Calculated properties

Q: What does HSE06 on r²SCAN+rVV10 geometries give for the 180° domain wall on the (11-20) plane in wurtzite GaN (the armchair inversion boundary, at +3% biaxial strain across the polar axis) (remark: not checked against measurements)?
A: The wall energy is 300.4 mJ/m² and the barrier for the whole wall to move one step is 258.0 mJ/m².

Task: estimate the LDA on r²SCAN+rVV10 geometries result for an (010)-oriented 180° domain boundary in polar orthorhombic Hf0.821Ce0.179O2, space group Pca2_1 (with the tetragonal pattern reversed and the polar layers in register, which is locally Pbca, one random arrangement of 168 sites) (remark: not checked against measurements).
Answer: wall energy -36 mJ/m² and mean barrier for the wall to move one step, held flat (with oxygen crossing the cation plane) 341 mJ/m²